DFT results

Task: estimate the r²SCAN result for Mg1 Ni9 Y2 (R3m).
Answer: DOS within ~0.4 eV of EF 0.824 states/eV per atom, spin polarization near the Fermi level -40.17 % and largest on-site spin moment 0.412 μ_B

Q: What does r²SCAN give for Mo1 Pd2 Ti3 (P-3m1) (8 GPa)?
A: The DOS within ~0.4 eV of EF is 0.913 states/eV per atom.

Task: estimate the vdW-DF3-opt1 result for O6 Pd1 Ta2 (P4_2/mnm).
Answer: DOS within ~0.4 eV of EF 0.479 states/eV per atom

Task: estimate the PBEsol result for Cd3 Mg1 S3 Se1 (Fmm2).
Answer: DOS within ~0.4 eV of EF 0.157 states/eV per atom and ΔE relative to the Pmmm configuration -3.248 meV atom⁻¹

Q: What does PBEsol give for Pb2 Sc6 Sn1 Zn6 (C2/m) (6 GPa)?
A: The DOS within ~0.4 eV of EF is 0.715 states/eV per atom.

Task: estimate the LDA result for TaHf7N4 (P3m1).
Answer: DOS within ~0.4 eV of EF 0.610 states/eV per atom

Q: What does PBEsol give for P4 Pd1 Sn3 (Fmm2)?
A: The DOS within ~0.4 eV of EF is 0.143 states/eV per atom.

Task: estimate the PBEsol result for Cr4 V3 (R-3) (7.5 GPa).
Answer: DOS within ~0.4 eV of EF 0.808 states/eV per atom